Calculated properties

When Pt2SeI2 (I-4m2) is calculated with r2SCAN+D4, the formation energy per atom is -0.21 eV atom⁻¹.

We ran hybrid DFT (HSE06) on pyrite-type CdO$_2$ and found that its calculated band gap is 3.20 eV.

We ran the RPA on formation and cohesion (on PBEsol's orbitals) on LiNiSn (P6$_3$/mmc) (remark: from white Sn) and found that its formation energy E$_f$ at the RPA level is -0.36 eV atom⁻¹.

We ran DFT-PBE on InLaRh (P-62m) and found that its formation energy per atom is -0.72 eV atom⁻¹.

When CsS$_3$Ta (P2$_1$2$_1$2$_1$) is calculated with r2SCAN+rVV10, the calculated density is 4.91 g/cc, the E$_{compound}$ − E$_{competing}$ phases is -47 meV/atom and the energy of cohesion is 5.04 eV atom⁻¹.

When antiperovskite AlCFe$_3$ is calculated with DFT-PBE, the calculated density is 6.51 g/cc, the E$_{compound}$ − E$_{competing}$ phases is -14 meV/atom, the energy of cohesion is 5.37 eV atom⁻¹ and the total DOS at the Fermi energy is 0.92 per eV per atom.

When CaMnO$_4$ (I4$_1$/amd) is calculated with DFT (r2SCAN), the magnetic moment is 0.17 μ_B/atom.

When CaGaSiH (P-3m1) is calculated with DFT (r2SCAN), the magnetic moment is 0.00 μ_B/atom.

We ran DFT (r2SCAN) on I$_3$Pr$_8$Ru$_4$ (R-3m) (remark: 4f moments left out) and found that its magnetic moment is 0.00 μ_B/atom.

When Ga2SeS (P63mc) is calculated with r2SCAN+rVV10, the calculated band gap is 1.65 eV.

We ran DFT (r2SCAN) on LaMn$_2$P$_2$ (I4/mmm) and found that its V/N is 18.5 Å³/atom.

When ordered MnSe$_{0.5}$S$_{0.5}$ (I-42d) is calculated with hybrid DFT (HSE06), the formation energy per atom is -1.14 eV atom⁻¹.